| Formula | Space group | Functional | Remark | Formation energy per atom [eV/atom] |
|---|---|---|---|---|
| Sn2ZnF6 | Immm | rev-vdW-DF2 | doubtful: it includes the strain energy of another functional's geometry | -2.22 |
| Co₄GeP | P-6m2, hexagonal | SevenNet-0 (machine-learned potential) | - | -0.22 |